Calculated properties

1. silicon vacancy close to the interface between a SiO<sub>2</sub> overlayer and 4H-SiC(11-20), 3.8 Å into the 4H-SiC from interface 1, at a site bonded to 4 C: hybrid DFT (HSE06) (remark: one site in one model; the defect moves or rebonds away from this site; this method missed its lab check) isotropic hyperfine constant a<sub>iso</sub> for C-13 on the atom carrying the most spin, charge state 0 58.2 MHz